Crystal	Space group	System	Theory	Remark	Result
wurtzite Al0.75Sc0.25N with B on 8.33% of the cation sites	-	(0001) film at -3% biaxial strain, one quasi-random Al32Sc12B4N48 cell	DFT-LDA	not checked against measurements	ε$_⊥$^S (static, E ⊥ c) 10.82; static relative permittivity ε$_r$ along c at constant strain 11.68
amorphous oxide with a metal composition of In:Ga:Zn = 2:1:2	-	O atom (bonded to 4 In and 1 Zn; 3.86 Å from the defect) at an O vacancy (charge 0; the missing O was bonded to 2 Ga and 1 Zn; nearest metals Ga at 1.4 Å, Ga at 1.7 Å, Zn at 2.0 Å, Zn at 3.0 Å and In at 3.2 Å)	r²SCAN	such values missed their lab check; a learned potential made the glass	C_Q(¹⁷O) 1.52 MHz; asymmetry η$_Q$ of the quadrupole coupling tensor 0.66
polar orthorhombic (Pca21) Hf0.5Zr0.5O2 with Ca on 3.12% of the cation sites and compensating vacancies on 1.56% of the O sites	-	(001) film at -1% biaxial strain, one quasi-random Zr16Hf15CaO63 cell, single domain, axis 1 the long one and 3 along the polarization as counted from fluorite	r²SCAN+rVV10	not checked against measurements	C$_{11}$ 412 GPa; C$_{22}$ 393 GPa; C$_{33}$ 401 GPa; C$_{23}$ 138 GPa; C$_{13}$ 132 GPa; C$_{12}$ 176 GPa
gas-phase ion-pair process e⁻ + Ni(CO)$_2$(PF$_3$) → Ni(CO)$_2$⁺ + PF$_3$⁻ + e⁻	-	-	PBE0-D3(BJ)//ωB97X-D3(BJ)	not checked against measurements; the double hybrid and the other functionals disagree	thermodynamic threshold energy at 0 K 9.03 eV
the gas-phase dissociative ionization e⁻ + InH2 → InH + H⁺ + 2 e⁻	-	-	PBE0-D3(BJ)//ωB97X-D3(BJ)	not checked against measurements	thermodynamic threshold energy at 0 K 15.06 eV
Si(100)-(2×1):F with one F per dimer atom	-	etch step (*Si)2CF2 + HF(g) → (*Si)CHF2 + *SiF (HF breaking the C-Si back bond; once the site has reacted with 1 F2; C in place of the reacting Si atom), simulation cell of 1.18 nm²	r²SCAN+rVV10	-	product C-H bond length (new bond) 1.09 angstrom; product Si-F bond length (new bond) 1.63 angstrom
wurtzite GaN with Li on 12.5% of the cation sites and Si on 25% of the cation sites	-	stress-free, one quasi-random Ga30Si12Li6N48 cell	GGA-PBEsol	not checked against measurements	ε$_⊥$^S (static, E ⊥ c) 10.12; static relative permittivity ε$_r$ along c at constant strain 11.19
monoclinic diarsenic triselenide	P2$_1$/c	Mg$_\text{As}$, 4e site, 3-fold Se coordination, ⟨d⟩ = 2.42 Å	r²SCAN+rVV10	-	nearest-neighbour Mg–Se distance, charge state +3 2.59 angstrom; magnesium displacement from the lattice site in the +3 charge state 2.32 angstrom; nearest-neighbour Mg–Se distance, charge state +1 2.58 angstrom; magnesium displacement from the lattice site in the +1 charge state 1.42 angstrom; nearest-neighbour Mg–Se distance, charge state -1 2.53 angstrom; magnesium displacement from the lattice site in the -1 charge state 0.29 angstrom
acid-mediated (H$_3$O⁺) hydrolytic scission of the Si–O bond in aqueous Si(OH)$_3$-OGa(OH)$_2$(H$_2$O) (a molecular model of gallium silicate)	-	microsolvated by 3 extra waters, 1 mol/L etchant, associative route	PBE0-D3(BJ)/SMD//B3LYP-D4	this method missed its lab check; includes the metal's uptake of water; the metal may hold too few waters; forms with a further bridge, which can be much lower, were left out	ΔG$_{RC}$ relative to isolated reactants (T = 25 °C) -10.6 kJ mol⁻¹; ΔG for forming the first intermediate, an adduct, from the separate reactants at 25 °C 51.4 kJ mol⁻¹; G(TS2) − G(separated reactants) for H transfer at 25 °C 50.0 kJ mol⁻¹; G$_{rel}$ of intermediate 2 (adduct, 25 °C, reference: reactants at infinite separation) 41.9 kJ mol⁻¹; relative Gibbs energy of TS3 (Si-O scission, 25 °C, separated reactants = 0) 48.3 kJ mol⁻¹; G(product complex) − G(separated reactants) at 25 °C 1.5 kJ mol⁻¹
α-quartz SiO2	P3221	Au on Si's site, charge +1, spin 1, about C1 symmetry, nucleus: Au with 4 O at 1.87 to 1.89 Å, part of the defect and with the most spin	PBEsol on HSE06 geometries	transition-metal guests' couplings missed their lab check; the orbital term is left out, and may be large	isotropic HFCC of gold-197 -42.4 MHz; b(¹⁹⁷Au) (A$_∥$ = A$_{iso}$ + 2b) 3.32 MHz
parallel-plate capacitor of wurtzite-type Al$_{0.67}$Sc$_{0.33}$N(0001) with both Au(111) plates grounded	-	thickness 8 cation layers, zigzag-chain ordering of the minority cation, fcc-Au strained to the film's in-plane lattice, single domain, abrupt interfaces, P pointing from the first layer to the last	r²SCAN+rVV10	not checked against measurements; an electrode reconstructed	PDOS of cation plane 7 at the Fermi level 0.0063 per eV per cation; PDOS of cation plane 8 at the Fermi level 0.035 per eV per cation
single Co adatom on 4H-SiC(0001), with one H on each top Si atom	-	-	HSE06//r²SCAN+rVV10	the same calculation in r2SCAN+rVV10 missed its lab check on barriers	adatom migration barrier for hopping in the most favorable direction 0.656 eV
SiO2 on 3C-SiC(001)	-	Si atom (bonded to 4 C at 1.86 to 1.92 Å; 2.9 Å into the 3C-SiC from the interface) in a stack	r²SCAN ΔSCF on HSE06 geometries	atoms' shifts narrowly missed their lab check; one small model of the interface; the frozen core made Si's shifts 12% too large in test molecules	core-level Si 2p binding-energy shift (relative to the mean line inside the 3C-SiC) 0.08 eV
single Cu adatom on Cu(100) with 25% of the surface-layer atoms replaced by Zr	-	-	transition-state theory on r²SCAN+rVV10	not checked against measurements; a lower route may have been missed; the adatom is metastable, as it's lower once it enters or rearranges the surface; the adatom is partly embedded, or the surface buckles under it; the added element's arrangement is assumed	rate constant k$_{hop}$(25 °C) per path, easiest direction 72 s⁻¹; rate constant k$_{hop}$(100 °C) per path, easiest direction 12000 s⁻¹; rate constant k$_{hop}$(250 °C) per path, easiest direction 3.8e+06 s⁻¹; rate constant k$_{hop}$(400 °C) per path, easiest direction 9.5e+07 s⁻¹
reduced-density amorphous InGaZnO$_4$ (ρ = 5.53 g cm⁻³)	-	O atom (bonded to 1 In, 1 Ga and 1 Zn; 3.53 Å from the defect) at interstitial H (charge -1; as H on metal; nearest metals Zn at 1.7 Å, Zn at 1.9 Å, Zn at 2.1 Å, Ga at 2.7 Å and Zn at 2.7 Å)	LAK on r²SCAN geometries	such values missed their lab check; a learned potential made the glass; usually not the lowest form at this charge	C_Q(¹⁷O) 4.07 MHz
zinc blende GaN with Zn on 25% of the cation sites and Nb on 12.5% of the cation sites	-	stress-free, one quasi-random Ga30Zn12Nb6N48 cell	DFT-LDA	not checked against measurements	a-axis length 4.517 angstrom